Crystal & Symmetry & System & Theory & Remark & Result & experimental value \\
\hline
BaSeO$_3$(010) & P2$_1$/m & 8.5 Å thick film & PBE0@PBE & - & VBM depth below vacuum 7.36 eV & - \\
GeBi4Te7 & P-3m1 & neutral Te interstitial, 36-atom cell, from the pure elements & rVV10 & doubtful & ΔE$_f$ 1.89 eV & - \\
lead selenide (PbSe) & Cmcm & 2D sheet, 2 layers thick & LDA & - & VBM depth below vacuum 4.72 eV & - \\
geikielite (MgTiO$_3$) & - & (0001) slab, 9.2 Å thick film & PBE+U & doubtful: it includes the strain energy of another functional's geometry & specific surface energy 1.06 J/m^2 & - \\
Au-Cu-Sn compound Au$_3$CuSn$_4$ & C2/m & - & PW91 & - & electronic density of states near the Fermi level (within about 0.2 eV) 0.353 states/eV per atom & - \\
hafnium zirconium oxide (HfZrO$_4$) & Pmmn & (010) slab, 5.3 Å thick film & PBE0@PBE & - & VBM depth below vacuum 6.05 eV & - \\
magnesium zirconium oxide (MgZrO$_3$) & R$\bar{3}$ & - & PBE & - & single-crystal elastic constant C44 64.55 GPa; frequency of the highest optical mode at Γ in the computed cell 638.5 cm-1; Voigt-Reuss-Hill Poisson ratio ν$_{VRH}$ 0.290; speed of sound (longitudinal, polycrystalline) 7.206 km/s; speed of sound (shear waves, polycrystal) 3.918 km/s; θ$_D$ from elastic constants 570.5 K & - \\
SnGe$_4$Se$_2$Te$_3$(010) & Cm & 8.2 Å thick film & HSE06@PBE & - & VBM depth below vacuum 4.82 eV & - \\
tantalum titanium silicide (TaTi$_3$Si$_4$) & Pmmm & point defect Zr$_{Ta}$, sublattice concentration 1/4 & vdW-DF-C09 & doubtful: it includes the strain energy of another functional's geometry & substitutional energy -0.55 eV & - \\
LN-type ZnSnO$_3$(11$\bar{2}$0) & - & 10.7 Å thick film & PW91 & - & VBM depth below vacuum 7.04 eV & - \\
rock-salt SnTe & Fm-3m & (001) surface, 9.4 Å film & PBEsol & - & specific surface energy 0.29 J/m^2 & - \\
Bi$_2$O$_2$Se & I4/mmm & - & PBE0@PBE & - & computed minimum direct band gap 2.910 eV & - \\
argutite (GeO$_2$) & - & (110) slab, 6.3 Å thick film & MACE-MPA-0 (machine-learned potential) & - & specific surface energy 0.78 J/m^2 & - \\
Ti$_2$S$_3$Se & Cm & 2D sheet, 3 layers thick & PBE+rVV10L & doubtful & electron affinity 5.88 eV & - \\
Zr3N4 & I-43d & neutral Li interstitial, 28-atom cell, Zr-rich & PET-OMat-S (machine-learned potential) & - & ΔE$_f$ 0.48 eV & - \\
In3P2As & Imm2 & neutral P-on-In antisite (next to 1 As and 3 P), 30-atom cell, from the pure elements & r2SCAN & doubtful: it includes the strain energy of another functional's geometry & ΔE$_f$ 2.78 eV & - \\
SnC & P63mc & B substituting for C (site 2 of 3), 1 in 24 & revPBE & doubtful & total spin moment per cell 0.334 μB; highest spin magnetic moment among all atomic sites 0.050 μB & - \\
WMoSTe$_3$ & Cm & 2D sheet, 2 layers thick & LDA & doubtful & electron affinity 4.62 eV & - \\
chromium rhenium oxide (CrReO$_6$) & P2$_1$/m & - & rev-vdW-DF2 & - & formation energy from the elements -1.58 eV per atom & - \\
D022 HfAl$_3$ & - & - & PBE & - & cell length a 3.944 Å; lattice parameter c 8.924 Å & a = 3.893, c = 8.925 Å (D022) \\
Cu & Fm-3m & (110) surface, 7.5 Å film & PBE & - & specific surface energy 1.98 J/m^2 & Cu (Fm-3m): mean surface energy = 1.78 J/m² \\
scandium indium nitride (Sc$_3$InN$_4$) & R$\bar{3}$m & (11$\bar{2}$0) slab, 8.1 Å thick film & PBE & - & average nearest-neighbor distance 2.157 Å; extent of the slab's atomic coordinates along the surface normal 6.630 Å; minimum interatomic distance 2.060 Å & - \\
manganese telluride (MnTe) & P$\bar{3}$m1 & point defect Li$_{Mn}$, sublattice concentration 1/18 & PBEsol & - & electronic density of states near the Fermi level (within about 0.4 eV) 0.432 states/eV per atom; spin polarization near E$_F$ 0.33 %; total spin moment per cell 4.705 μB; highest spin magnetic moment among all atomic sites 3.854 μB & - \\
lithium silver chloride (LiAgCl$_2$) & R3m & point defect Mg$_{Ag}$, x_Mg = 25% & PBEsol & doubtful: the moment doesn't fit the electron count, so bands are partly filled on this k-mesh & total spin moment per cell 0.514 μB; highest spin magnetic moment among all atomic sites 0.067 μB & - \\